DFT results

Crystal	Space group	Functional	Mixing energy relative to HgO and CdO in the Pnma structure [meV/atom]
orthorhombic ordered Cd0.875Hg0.125O	Cmmm	SevenNet-l3i5+D3(BJ) (machine-learned potential)	13.43